DFT-PBEsol predicts that SrCaZnP2 (space group Cmc2_1) has a direction-averaged hole mass mh (harmonic mean) of 0.333 m0, a VRH shear modulus G of 35.74 GPa, an E_VRH of 88.19 GPa, a Poisson's ratio (Hill) of 0.234 and an isotropic aggregate VP of 5.243 km/s. DFT (r2SCAN) predicts that BaIn2O4 (space group Fd-3m) (remark: doubtful) has a direction-averaged hole mass mh (harmonic mean) of 4.242 m0. optB88-vdW predicts that CuAl2AsSe2 (space group F222) has a direction-averaged hole mass mh (harmonic mean) of 0.342 m0. DFT (r2SCAN) predicts that Mg3ZnSe3Te (space group Pmm2) (remark: doubtful) has a direction-averaged hole mass mh (harmonic mean) of 0.730 m0. TM predicts that SrAg2GeS4 (space group Pmn21) has a direction-averaged hole mass mh (harmonic mean) of 1.022 m0. r2SCAN+D3(BJ) gives a sheet of PtS2 (space group R-3m) (1 layer) (remark: doubtful) a direction-averaged hole mass mh (harmonic mean) of 1.541 m0. r2SCAN+D3(BJ)-ATM predicts that RbScTe2 (space group R-3m) has a direction-averaged hole mass mh (harmonic mean) of 0.314 m0. rVV10 predicts that an ultrathin sheet of Sb2S3 (antimony(III) sulfide) (space group P-1) (1 layer) has a direction-averaged hole mass mh (harmonic mean) of 1.016 m0.